We ran PET-OMAD-S (machine-learned potential) on B2 RhAl [Pm-3m] (at 3 GPa) and found that its atomic volume is 12.9 Å3/atom.